Within r2SCAN+rVV10, the Cu3GaTe4 (1 0 2) surface in I-42m, #121 is found to have a γ_surf of 0.57 J/m².

Within r2SCAN+rVV10, RbSc5Te8 in C2/m, #12 is found to have a ΔE_f of -1.47 eV per atom.

Within phonons at Γ and the response to a field (r2SCAN), CuAlTeSe in Cc, #9 is found to have a low-frequency dielectric constant used as input to AMSET of 9.7 and an effective phonon energy for polar optical scattering of 37 meV.

La2Zn3Al6 in P-62m was studied in linear response in r2SCAN, where its λ_ep equals 0.28.

Ca2LaIr in Pnma was studied in vdW-DF-cx, where its theoretical E_gap equals 0.00 eV.

Rb2Mg2Te3 in Pnma, #62 was studied in r2SCAN+rVV10, where its theoretical E_gap equals 2.07 eV.

the Rb2SiAs2 (0 1 0) surface in Ibam, #72 was studied in r²SCAN, where its ionization potential (IP) equals 2.30 eV.

V2SiO4 in Fd-3m was studied in r2SCAN+U, where its G equals 109 GPa and its modulus of elasticity equals 278 GPa.